Formula	Symmetry	System	Theory	Result
GeAsSe	Pnna	interstitial Cu	the study of a defect in DD-RSH-CAM (in r2SCAN+rVV10's lattice)	depth of the defect donor level below the conduction band edge (DD-RSH-CAM functional) 0.32 eV; DD-RSH-CAM acceptor transition level of the defect relative to the valence band maximum 2.24 eV; distance of the deepest charge transition level from the closer band edge, calculated with DD-RSH-CAM 0.32 eV
LiZnSb	F-43m	-	G0W0 from r2SCAN, before the exciton	calculated E_g (G0W0, no excitonic correction) 1.54 eV
tetragonal CuIn2AsS2	I-4m2, #119	Mg interstitial (Mg_i)	the study of a defect (r2SCAN, against HSE06's band edges)	mid-gap defect formation energy in the most favourable chemical-potential limit 1.66 eV; midgap interstitial formation energy E_form relative to the elemental phase -0.54 eV
orthorhombic Zn2SiO5	Imm2, #44	-	r2SCAN+rVV10	formation energy per atom -1.9 eV per atom
tetragonal CdSb2O6	P42/mnm, #136	-	HSE06	calculated direct gap E_g^dir 2.21 eV; density 6.84 g/cm³; energy above the lowest-energy combination of other phases 62 meV atom⁻¹
cubic ZrMnPd6	Fm-3m, #225	-	r2SCAN	net spin moment 0.0 μ_B/atom
cubic V3Zn2N	P4132, #213	-	r2SCAN	V/N 12 Å³ per atom
Hf9Re4O3	P63/mmc	(10-10) surface	r2SCAN+rVV10	γ_surf 2.2 J m-2